DFT results

clean (001)-oriented monoclinic HfO2 surface, surface Hf atom (bonded to 6 O; 0.9 Å below the adsorbate-free surface's top heavy atom) beside reacted HCOOH (split into CHO2 (on Hf) and H (on O)), at a coverage of 0.95/nm²
functional: r2SCAN ΔSCF on r2SCAN+rVV10 geometries
remark: its lab check passed, but had no case like this; the surface is metastable, as it has a lower form; other products may be lower; less sure for a transition metal in a compound
Hf 4f7/2 BE shift from the substrate signal: 0.03 eV
initial-state contribution to the Hf 4f7/2 core-level shift relative to the substrate peak: -0.18 eV
final-state contribution to the Hf 4f7/2 core-level shift relative to the substrate peak: 0.21 eV

pristine (0001) facet of β-phase Si3N4, surface Si atom (bonded to 3 N, and to F of the adsorbate; 0.3 Å below the adsorbate-free surface's top heavy atom; one of 3 alike) beside reacted MoF6 (split into F3Mo (on N) and 3 × F (on Si)), at a coverage of 0.67/nm²
functional: HSE06 ΔSCF on r2SCAN+rVV10 geometries
remark: its lab check passed, but had no case like this; the surface is metastable, as it has a lower form; other products may be lower
BE(Si 2p3/2) relative to E_vac of the surface prior to adsorption (single-line experimental calibration): 107.35 eV
Si 2p3/2 BE shift from the substrate signal: 0.54 eV